{"compound": "MgZrSi₂O₇", "space_group": "C2", "method": "HSE06", "computed band gap [eV]": 6.39}
{"compound": "Pb₂Mg₂SSe₃", "space_group": "P4mm", "system": "pressurized to 3 GPa", "method": "PBEsol", "computed band gap [eV]": 0.78}
{"compound": "BeCu₂PbSe₄", "space_group": "Ama2", "system": "shear strain of +3% between the [010] and [001] directions", "method": "BEEF-vdW", "computed band gap [eV]": 0.00}
{"compound": "RhCo₄", "space_group": "I4/m", "method": "PBEsol+DMFT", "computed band gap [eV]": 0.00}
{"compound": "WIr₄", "space_group": "I4/m", "method": "HSE06", "computed band gap [eV]": 0.00}
{"compound": "ScGaAl₂O₆", "space_group": "P-3m1", "system": "uniaxial strain ∥ [0001]: +3%", "method": "GW (G0W0@PBE)", "computed band gap [eV]": 5.41}
{"compound": "In3AsSb2", "space_group": "Cm", "system": "+0.8% uniaxial strain along [010]", "method": "HSE06", "computed band gap [eV]": 0.00}
{"compound": "K2LaNb5O15", "space_group": "P4/mbm", "system": "-3.6% biaxial strain in the (001) plane", "method": "GW (G0W0@r2SCAN)", "computed band gap [eV]": 3.17}